{"formula": "InGaZnO4 in a low-density amorphous state at 5.53 g/cm³", "case": "O atom (neighbours Ga at 1.89 Å (which has 4 O), Zn at 1.89 Å (3 O), Zn at 2.08 Å (4 O), In at 2.28 Å (5 O); 2.64 Å from the defect) at an O vacancy holding one H (charge +1; as H on metal; the missing O was bonded to 2 In and 1 Zn; nearest metals In at 2.1 Å, In at 2.1 Å, Zn at 2.7 Å, Zn at 3.6 Å and Zn at 3.6 Å)", "xc": "DFT (r2SCAN)", "remark": "not checked against measurements; a learned potential made the glass; without the cell's charged background, about 0.2 eV higher per unit of positive charge; with the core hole its sign may differ", "initial-state O 1s core-level binding energy shift relative to the O average in the defect-free film [eV]": 0.72, "ΔEB(O 1s, initial state) with respect to the same site in the defect-free cell [eV]": 0.64}